DFT results

Calculations on a surface O atom (bonded to Si, and to C of the adsorbate; 1.1 Å below the adsorbate-free surface's top heavy atom) beside reacted MeCHO (inserted into a surface Si-O bond) on SiO2 (amorphous, 4.1 surface F per nm²) (coverage 0.69 per nm²) with r²SCAN on r²SCAN+rVV10 geometries (remark: one small patch, and a learned potential made the glass; the surface is metastable, as it has a lower form; other products may be lower) yield a Bader charge of O (ground state) of -1.40 e and a Bader charge of O (with the core hole, counting its charge) of -0.78 e.